Simulation summary

Q: What does DFT-r2SCAN give for Hf3Lu2 (Cmcm)?
A: The phonon-limited resistivity at 300 K along the best direction in r2SCAN is 82.44 μΩ cm, the ratio of the highest to the lowest resistivity by direction in r2SCAN is 1.15, the phonon-limited resistivity at 77 K by Ziman's formula in r2SCAN is 18.42 μΩ cm, the rise of the phonon-limited resistivity with temperature at 300 K in r2SCAN is 0.344 % per K, the Drude lifetime of the electrons at 300 K in r2SCAN is 8.5 fs and the plasma energy in r2SCAN is 2.55 eV.

Q: What does DFT-r2SCAN give for the neutral point defect V_O in Ir3Pb5O14 (R-3m) (oxygen chemical potential at its upper limit)?
A: The defect formation energy is -0.1 eV.

Task: estimate the DFT-r2SCAN result for Sc2ThBaGe2N (P4/nmm).
Answer: bulk modulus 59 GPa

Task: estimate the DFT-HSE06 result for Zn2PBr (I-42d).
Answer: calculated least direct gap 2.79 eV, calculated band gap with spin-orbit coupling 2.72 eV, density 4.18 g/cm³ and energy above competing phases 4 meV/atom